Q: What does GGA-PBE give for intermetallic PdCoNi6 [#123]?
A: The total magnetic moment per atom is 0.76 μ_B/atom.

Q: What does r²SCAN give for MnVO3F [Cmcm]?
A: The total magnetic moment per atom is 0.83 μ_B/atom.

Q: What does GGA-PBE give for ZrV3O8 [C2/m] (-2% uniaxial strain along [010])?
A: The total magnetic moment per atom is 0.25 μ_B/atom.

Q: What does GGA-PBE give for intermetallic SrBeTiPb2 [#129] (ε_biax = +0.75% in the (001) plane) (remark: doubtful)?
A: The total magnetic moment per atom is 0.00 μ_B/atom.